Calculated properties

Ge-H bond cleavage in Ge(SiH₃)(OH)₂-H (SiGe cluster model) by aqueous HF₂⁻ (1 M etchant, 3 more waters treated explicitly, associative channel) was studied in ωB97M-V/SMD//B3LYP-D4 (remark: this method missed its lab check), where its electronic energy of the reactant complex relative to the separated reactants equals -47.7 kJ/mol, its electronic energy of the first transition state relative to the separated reactants (Ge-F forms and H transfer) equals -11.1 kJ/mol, its electronic energy of the intermediate relative to the separated reactants (adduct) equals -27.5 kJ/mol, its electronic energy of the second transition state relative to the separated reactants (Ge-H breaks and H transfer) equals 47.9 kJ/mol and its electronic energy of the product complex relative to the separated reactants equals -73.9 kJ/mol. Within transition-state theory on HSE06-D3(BJ)//r2SCAN+rVV10, the reaction O-H* + Hf(NMe2)4 → O-Hf(NMe2)3* + HNMe2 (Hf(NMe2)4 = tetrakis(dimethylamido)hafnium) at a full inhibitor layer of pivalic acid (bound by tBuCOOH + OH* → C5H9O2* + H2O; 3.3 per nm²), less one molecule per cell, on amorphous HfO₂ with 6.7 OH/nm² (10 Pa gas pressure, 1.19 nm² cell) (remark: not checked against measurements; one patch of a glass that a learned potential made; with estimated vibrations) is found to have a Arrhenius activation energy of the reaction from the adsorbed state (250 °C) of 1.08 eV, a log10 of the rate constant of the reaction from the adsorbed state in s⁻¹ (250 °C) of -2.5, a log10 of the reverse rate constant in s⁻¹ (250 °C) of 8.7 and a log10 of the reaction probability per collision (250 °C) of -11.7. solid Zn(C12H27N2Si)(Et) (C12H27N2Si has SMILES CC(C)(C)[N-][Si](C)(C)CN1CCCCC1) (molecular crystal, sp. gr. P1̄, Z(primitive) = 2) was studied in PBE0-D4//rev-vdW-DF2 (remark: the same calculation in rev-vdW-DF2 missed its lab check on differences between like compounds), where its static sublimation energy (no vibrations) equals 102.4 kJ/mol, its sublimation enthalpy at 298 K (estimated as the static energy minus 2RT) equals 97.4 kJ/mol and its D4 dispersion part of the static sublimation energy equals 115.1 kJ/mol. An In atom (bonded to 5 O and 1 H; to 5 O without the defect; 2.03 Å from the defect) at interstitial H (charge -1; as H on metal; nearest metals In at 1.8 Å, In at 2.0 Å, Ga at 2.1 Å, In at 2.6 Å and In at 3.5 Å) in amorphous In-Ga-Zn oxide (In:Ga:Zn = 4:2:3) was studied in r2SCAN meta-GGA (remark: not checked against measurements; a learned potential made the glass; usually not the lowest form at this charge; without the cell's charged background, about 0.2 eV higher per unit of positive charge; with the core hole its sign may differ), where its initial-state In 1s binding-energy shift (relative to its element's mean in the defect-free film) equals -0.04 eV and its initial-state In 1s binding-energy shift (relative to the same atom without the defect) equals -0.11 eV.